Calculated properties

Q: What does DFT-PBEsol give for orthorhombic Mo$_{5}$Ni (Cmmm, orthorhombic) (at 7.5 GPa)?
A: The a is 3.167 angstrom, the b-axis lattice constant is 12.65 angstrom, the c lattice constant is 4.254 angstrom, the crystallographic density D$_{x}$ is 10.49 g/cm3 and the average nearest-neighbor distance ⟨d$_{NN}$⟩ is 2.599 angstrom.

Task: estimate the PBE+U result for orthorhombic Ba$_{2}$MnGaO$_{5}$ (Ima2, orthorhombic).
Answer: a 16.87 angstrom, b-axis lattice constant 5.802 angstrom and c lattice constant 5.668 angstrom

Task: estimate the rVV10 result for trigonal ordered MoSe$_{0.25}$Te$_{1.75}$ (P3m1, trigonal).
Answer: a 3.567 angstrom, c lattice constant 28.17 angstrom, crystallographic density D$_{x}$ 7.252 g/cm3 and average nearest-neighbor distance ⟨d$_{NN}$⟩ 2.735 angstrom

Task: estimate the DFT-PBE result for cubic Ba$_{2}$ZrFeO$_{6}$ (Fm$\bar{3}$m, cubic) (remark: doubtful).
Answer: a 8.194 angstrom and average nearest-neighbor distance ⟨d$_{NN}$⟩ 2.182 angstrom

Task: estimate the DFT-PBEsol result for rhombohedral ordered CdS$_{0.5}$Se$_{0.5}$ (R3m, rhombohedral) (+3% biaxial strain parallel to (0001)).
Answer: a 4.327 angstrom, c lattice constant 20.08 angstrom, crystallographic density D$_{x}$ 5.140 g/cm3, average nearest-neighbor distance ⟨d$_{NN}$⟩ 2.571 angstrom, min. S–1NN distance 2.529 angstrom and distance from S to its farthest first-shell neighbor 2.588 angstrom

Task: estimate the DFT-PBEsol result for orthorhombic WRe$_{3}$B$_{8}$ (Imm2, orthorhombic) (+1.2% biaxial strain parallel to (001)).
Answer: a 2.926 angstrom, b-axis lattice constant 15.23 angstrom, c lattice constant 4.983 angstrom, crystallographic density D$_{x}$ 12.40 g/cm3, average nearest-neighbor distance ⟨d$_{NN}$⟩ 1.956 angstrom and min. Re–1NN distance 2.238 angstrom

Task: estimate the DFT-PBEsol result for tetragonal K$_{2}$PtH$_{4}$ (I4/mmm, tetragonal).
Answer: a 5.696 angstrom, c lattice constant 7.687 angstrom, crystallographic density D$_{x}$ 3.692 g/cm3, average nearest-neighbor distance ⟨d$_{NN}$⟩ 1.982 angstrom, min. K–1NN distance 2.807 angstrom and distance from K to its farthest first-shell neighbor 2.807 angstrom

Q: What does r2SCAN+D3(BJ) give for hexagonal WReSe$_{2}$Te$_{2}$ (P$\bar{6}$m2, hexagonal)?
A: The a is 3.370 angstrom, the c lattice constant is 13.70 angstrom, the crystallographic density D$_{x}$ is 9.654 g/cm3 and the average nearest-neighbor distance ⟨d$_{NN}$⟩ is 2.620 angstrom.

Q: What does DFT-PBEsol give for monoclinic Li$_{4}$InVO$_{6}$ (Cm, monoclinic) (+1% biaxial strain parallel to (001))?
A: The a is 5.649 angstrom, the b-axis lattice constant is 10.03 angstrom, the c lattice constant is 4.904 angstrom, the crystallographic density D$_{x}$ is 3.459 g/cm3, the average nearest-neighbor distance ⟨d$_{NN}$⟩ is 1.812 angstrom and the min. O–1NN distance is 1.699 angstrom.

Q: What does DFT-PBE give for tetragonal Hf$_{3}$NbO$_{8}$ (I$\bar{4}$2m, tetragonal)?
A: The a is 5.084 angstrom, the c lattice constant is 10.43 angstrom, the crystallographic density D$_{x}$ is 9.322 g/cm3, the average nearest-neighbor distance ⟨d$_{NN}$⟩ is 2.041 angstrom, the min. Nb–1NN distance is 1.990 angstrom and the distance from Nb to its farthest first-shell neighbor is 1.990 angstrom.

Q: What does DFT-PBEsol give for tetragonal YSc$_{2}$InN$_{4}$ (I$\bar{4}$m2, tetragonal)?
A: The a is 4.628 angstrom, the c lattice constant is 9.241 angstrom, the crystallographic density D$_{x}$ is 5.867 g/cm3 and the average nearest-neighbor distance ⟨d$_{NN}$⟩ is 2.241 angstrom.

Q: What does DFT (LDA) give for orthorhombic KCoO$_{2}$ (Cmme, orthorhombic) (+2% biaxial strain parallel to (001))?
A: The a is 5.319 angstrom, the b-axis lattice constant is 5.322 angstrom, the c lattice constant is 7.604 angstrom, the crystallographic density D$_{x}$ is 4.013 g/cm3, the average nearest-neighbor distance ⟨d$_{NN}$⟩ is 2.018 angstrom and the min. O–1NN distance is 1.722 angstrom.
Experiment gives unstrained KCoO2 (tetragonal, P4/nmm) a density of 3.65 g/cm³ (powder, directly measured, not X-ray density).

Q: What does DFT-PBEsol give for half-Heusler LiInGe?
A: The a is 6.289 angstrom, the crystallographic density D$_{x}$ is 5.190 g/cm3 and the average nearest-neighbor distance ⟨d$_{NN}$⟩ is 2.723 angstrom.
In experiments on it, a = 6.304 Å (MgAgAs type).

Task: estimate the DFT-PBEsol result for Hf3Zr (Pmm2) (at 2 GPa).
Answer: a 3.153 angstrom, b-axis lattice constant 4.996 angstrom, c lattice constant 5.448 angstrom, crystallographic density D$_{x}$ 12.13 g/cm3, average nearest-neighbor distance ⟨d$_{NN}$⟩ 3.087 angstrom and min. Hf–1NN distance 3.085 angstrom

Q: What does DFT-PBEsol give for rhombohedral ZnSiO$_{3}$ (R32, rhombohedral) (-2% uniaxial strain parallel to [0001])?
A: The a is 4.937 angstrom, the c lattice constant is 12.52 angstrom, the crystallographic density D$_{x}$ is 5.334 g/cm3, the average nearest-neighbor distance ⟨d$_{NN}$⟩ is 1.832 angstrom, the min. Si–1NN distance is 1.784 angstrom and the distance from Si to its farthest first-shell neighbor is 1.838 angstrom.
In the lab, unstrained ZnSiO3 (amorphous) shows a density of 3.86 g/cm³ (glass).

Task: estimate the DFT-PBE result for monoclinic TiGeSi (C2/c, monoclinic) (+2% uniaxial strain parallel to [001]).
Answer: a 4.940 angstrom, b-axis lattice constant 8.460 angstrom, c lattice constant 5.096 angstrom, crystallographic density D$_{x}$ 5.362 g/cm3, average nearest-neighbor distance ⟨d$_{NN}$⟩ 2.616 angstrom and min. Ti–1NN distance 2.616 angstrom